Computed values

r2SCAN run on Ti₂NiB₃(109) surface (space group Pmmm), without spin polarization finished: E_vac − EF = 4.5 eV